[Ta(O2)2(OH)(H2O)3] in aqueous solution, distorted dodecahedral, singlet, ligand bound by 4 O; ligand, in any protonation state: peroxide / ωB97M-V/SMD//B3LYP-D4 with no outer waters / lowest Wiberg bond order from Ta to the ligand's O: 0.66 / highest Wiberg bond order from Ta to the ligand's O: 0.73 / Wiberg bond order from Ta to hydroxide: 0.78 / lowest Wiberg bond order from Ta to water: 0.30 / highest Wiberg bond order from Ta to water: 0.34
rutile TiO2 with 1 Mg for Ti and 2 interstitial H in 16 formula units, lowest arrangement found, stress-free, space group P-1 / r2SCAN+rVV10 (remark: not checked against measurements; the rutile cell can't hold a distortion that may lower it) / effective coordination number of Mg: 6 / largest displacement of Mg from its ideal site: 0.00 Å / largest displacement of O from its ideal site: 0.26 Å / mean bond length of H: 0.979 Å / shortest bond of H: 0.979 Å / effective coordination number of H: 1